First-principles data

HSE06 predicts that the (11-20) surface of UBi2O6 (space group P-3m1) (7.7 Å film) has a specific surface energy of 0.3 J/m2. HSE12s predicts that the (10-10) surface of WRu5 (space group P-62m) (8.2 Å film) has a density of states within about 0.2 eV of the Fermi energy of 0.936 states/eV per atom. HSE06 predicts that a B-for-C substitution in HfW2C2 (space group R-3m, rhombohedral) (site fraction 1/14) has a substitution energy of 0.1 eV. r2SCAN+rVV10 gives Sr2NiPt5Ga8 (space group I4/mmm, tetragonal) (closely spaced dopants) an E_int of the pair (< 0 for attraction) of 0.224 eV. EAM (force field) gives the (110) face of Fe2PtAu (space group P4/mmm, tetragonal) (film 3.8 angstroms in thickness) a specific surface energy of 2.1 J/m2. MS1 gives a P-for-Se substitution in Sr2Mn2OSe2F2 (space group I4/mmm, tetragonal) (site fraction 1/8) (remark: doubtful) a total spin magnetic moment of the cell of 0.048 μ_B and a maximum site-projected spin moment of 4.308 μ_B. r2SCAN gives Mo8C3P (space group P422) a density of 9.344 g/cm^3, a mean nearest-neighbour distance of 2.309 Å, a cell length a of 5.382 Å, a c-axis length of 5.120 Å, an average bond length from P to its 10 closest atoms of 2.466 Å and an average bond length from C to its 10 closest atoms of 2.381 Å. r2SCAN predicts that the (10-11) face of LaAl2C2 (space group P-3m1, trigonal) (film 11.0 angstroms in thickness) has a mean nearest-neighbour distance of 2.182 Å, a slab thickness between the outermost nuclei of 9.308 Å and a minimum nearest-neighbour distance of 1.993 Å. vdW-DF2 gives the (10-10) surface of Y3AsS2 (space group P-3m1) (6.8 Å film) a work function φ of 3.2 eV. r2SCAN+rVV10 gives the (0001) surface of D019 Co3Pt (space group P63/mmc) (8.2 Å film) a maximum site-projected spin moment of 2.091 μ_B. vdW-DF3-opt1 gives a neutral Ga antisite on the Y site in Y3RhGa3Si2 (space group P31m, trigonal) (27 atoms/cell) a density of states within about 0.4 eV of the Fermi energy of 0.353 states/eV per atom. LDA predicts that In6AlGa3P10 (space group C2, monoclinic) (remark: doubtful: it includes the strain energy of another functional's geometry) has an enthalpy of mixing ΔH_mix from the I-4m2 end members In3Ga2P5 and In3Al2P5 of 0.529 meV atom⁻¹. PBEsol predicts that SrTeF6 (space group C2/m, monoclinic) (remark: doubtful) has a mean shortest distance from F to any other atom of 2.068 Å. r2SCAN gives Pt2Cu (space group P3m1, trigonal) a density of states within about 0.4 eV of the Fermi energy of 0.768 states/eV per atom. r2SCAN gives a neutral O interstitial in Ba2SrAu6 (space group P-31m) (27-atom cell, from the pure elements) a formation energy of -2.2 eV. PBEsol gives the (110) surface of ZrMoO4 (space group I41/amd) (3.5 Å film) a net magnetization of 0.2 μB per atom.